First-principles data

bare, distorted (100) surface of cubic TaN, surface Ta atom (bonded to 5 N, and to Cl and Mo of the adsorbate; 0.4 Å below the adsorbate-free surface's top heavy atom; one of 2 alike) beside intact adsorbed MoCl5, surface concentration Γ = 0.65 nm⁻² by PBEsol ΔSCF on r2SCAN+rVV10 geometries (remark: its lab check passed, but had no case like this; the thin slab distorts; the surface is metastable, as it has a lower form; may be in another magnetic state; the slab is probably too thin, so it may be 0.4 eV off) -> core-level Ta 4f7/2 binding-energy shift (relative to the substrate's own line) 0.03 eV